formula & case & method & remark & NQCC C_Q for ¹⁷O [MHz] & quadrupolar asymmetry \\
\hline
non-crystalline InGaZnO$_{4}$ formed by cooling at 270 kelvin per picosecond & O atom (of a hydroxyl; neighbours Ga at 1.85 Å (which has 4 O), Ga at 1.99 Å (5 O); H at 0.982 Å; 0.98 Å from the defect) at interstitial H (charge +1; as a hydroxyl; nearest metals Ga at 2.3 Å, Zn at 2.5 Å, Zn at 2.6 Å, Ga at 2.6 Å and Zn at 2.8 Å) & DFT-r2SCAN & such values missed their lab check; a learned potential made the glass; includes a lasting rearrangement of the glass & 6.32 & 0.54 \\